Simulation summary

SG4 gives trigonal Fr$_{2}$HfCl$_{6}$ (francium hafnium chloride) (space group P-3m1, #164) a conduction-band effective mass of 2.11 mₑ. DFT (PBEsol) predicts that tetragonal Rb$_{2}$PbF$_{2}$I$_{4}$ (space group I4/mmm, #139) (remark: doubtful: the gap is so narrow that the bands may be inverted) has a conduction-band effective mass of 0.31 mₑ. r2SCAN+D3(BJ) predicts that monoclinic C$_{10}$H$_{4}$N$_{4}$S$_{4}$ (space group P2$_{1}$/c, #14) has a conduction-band effective mass of 3.11 mₑ. r2SCAN meta-GGA predicts that Be3N2 (space group P63/mmc) has a conduction-band effective mass of 0.35 mₑ. TM gives tetragonal Tl$_{2}$SeCl$_{4}$Br$_{2}$ (space group I4/mmm, #139) (-1.5% biaxial strain in the (001) plane) a conduction-band effective mass of 0.55 mₑ. r2SCAN+SOC gives monoclinic C$_{6}$H$_{6}$Se$_{6}$ (space group P2$_{1}$/c, #14) (on the lattice of C6H6S6) (remark: doubtful) a conduction-band effective mass of 1.24 mₑ. AM05 gives orthorhombic InAlPAs (space group Pmm2, #25) (at 3 GPa) a conduction-band effective mass of 0.30 mₑ. DFT-LDA gives orthorhombic Al$_{3}$NbO$_{7}$ (aluminum niobium oxide) (space group Pnma, #62) (remark: doubtful) a conduction-band effective mass of 3.00 mₑ. MGGAC gives LiNbO3-type magnesium metatitanate (remark: doubtful) a conduction-band effective mass of 1.88 mₑ. r2SCAN meta-GGA gives orthorhombic CsTlCu$_{2}$Br$_{4}$ (cesium thallium copper bromide) (space group I222, #23) (on the lattice of CsTlCu2Cl4) a conduction-band effective mass of 3.84 mₑ. DFT (PBEsol) predicts that CaTlInPbI6 (space group R3) has a conduction-band effective mass of 0.78 mₑ. DFT (PBEsol) gives cubic ScGaBr$_{6}$ (scandium gallium bromide) (space group Fm-3m, #225) a conduction-band effective mass of 0.20 mₑ. DFT (PBEsol) gives double perovskite strontium aluminum niobate (+3.6% uniaxial strain along [111]) a conduction-band effective mass of 0.85 mₑ. r2SCAN meta-GGA predicts that cubic monocalcium silicate perovskite (space group Pm-3m, #221) (at 6 GPa) has a conduction-band effective mass of 0.40 mₑ. rev-vdW-DF2 predicts that orthorhombic Sn$_{2}$N$_{2}$BrI (space group Pmm2, #25) has a conduction-band effective mass of 0.15 mₑ. r2SCAN+rVV10 gives triclinic C$_{6}$H$_{4}$ClNO$_{2}$ (space group P-1, #2) (at 1.5 GPa) a conduction-band effective mass of 1.30 mₑ.